{"formula": "rutile (titania)", "case": "substitutional osmium on the titanium site, charge +1, spin 3/2, about D2h symmetry, nucleus: O with 3 Ti at 1.89 to 2.01 Å, 4.61 Å from the atom with the most spin, mean of 4 alike", "xc": "HSE06", "remark": "the sign means little, as η is near 1", "quadrupole coupling eQVzz/h of ¹⁷O [MHz]": 1.69, "field-gradient asymmetry η": 0.93}
{"formula": "monoclinic ZrO2", "sg": "P21/c", "case": "Ga on Zr's site next to a vacancy of O, charge -2, spin 1/2, on the O site with 3 Zr at a mean 2.09 Å, about C1 symmetry, nucleus: O with 3 Zr at 2.04 to 2.18 Å, 3.82 Å from the atom with the most spin", "xc": "r²SCAN on HSE06 geometries", "quadrupole coupling eQVzz/h of ¹⁷O [MHz]": 0.85, "net spin on the atom (in its Voronoi cell) [electrons]": 0.013}
{"formula": "monoclinic hafnia", "sg": "P2₁/c, No. 14", "case": "substitutional niobium on the hafnium site adjacent to an oxygen vacancy, charge -1, spin 1, on the O site with 4 Hf at a mean 2.20 Å, about C1 symmetry, nucleus: O with 3 Hf at 2.14 to 2.17 Å and 1 Nb at 2.24 Å, 2.24 Å from the atom with the most spin", "xc": "r²SCAN on HSE06 geometries", "remark": "the sign means little, as η is near 1", "quadrupole coupling eQVzz/h of ¹⁷O [MHz]": 0.56}
{"formula": "theta-aluminum oxide", "case": "aluminum vacancy adjacent to the hydrogen interstitial, charge +1, spin 3/2, on the Al site with 4 O at a mean 1.77 Å, about Cs symmetry, nucleus: O with 3 Al at 1.80 to 1.94 Å, 3.0 Å from the atom with the most spin, mean of 2 alike", "xc": "r²SCAN on HSE06 geometries", "quadrupole coupling eQVzz/h of ¹⁷O [MHz]": -5.76, "net spin on the atom (in its Voronoi cell) [electrons]": 0.445}
{"formula": "beta-gallium(III) oxide", "sg": "C2/m, No. 12", "case": "substitutional silver on the gallium site, charge -1, spin 1/2, on the Ga site with 6 O at a mean 2.00 Å, about C1 symmetry, nucleus: O with 2 Ga at 1.81 to 1.90 Å and 1 Ag at 2.15 Å, 2.15 Å from the atom with the most spin", "xc": "r²SCAN on HSE06 geometries", "quadrupole coupling eQVzz/h of ¹⁷O [MHz]": 4.63, "net spin on the atom (in its Voronoi cell) [electrons]": 0.128}
{"formula": "ZrSiO4", "sg": "I41/amd", "case": "P on Si's site next to a vacancy of O, charge 0, spin 1/2, about Cs symmetry, nucleus: O with 1 P at 1.63 Å and 2 Zr at 2.16 to 2.25 Å, 4.31 Å from the atom with the most spin, mean of 2 alike", "xc": "r²SCAN on HSE06 geometries", "quadrupole coupling eQVzz/h of ¹⁷O [MHz]": -4.63, "net spin on the atom (in its Voronoi cell) [electrons]": 0.023}
{"formula": "rutile stannic oxide", "case": "substitutional cadmium on the tin site, charge +1, spin 3/2, about C1 symmetry, nucleus: O with 2 Sn at 2.02 to 2.06 Å and 1 Cd at 2.14 Å, 2.76 Å from the atom with the most spin", "xc": "r²SCAN on HSE06 geometries", "quadrupole coupling eQVzz/h of ¹⁷O [MHz]": 7.85, "net spin on the atom (in its Voronoi cell) [electrons]": 0.217}
{"formula": "A-type lanthana", "case": "substitutional iron on the lanthanum site, charge +3, spin 2, about C1 symmetry, nucleus: O with 1 Fe at 1.70 Å and 3 La at 2.65 to 2.94 Å, 1.7 Å from the atom with the most spin", "xc": "r²SCAN on HSE06 geometries", "remark": "this charge is never the stable one; a lower, rearranged state exists", "quadrupole coupling eQVzz/h of ¹⁷O [MHz]": -5.80, "net spin on the atom (in its Voronoi cell) [electrons]": 0.206}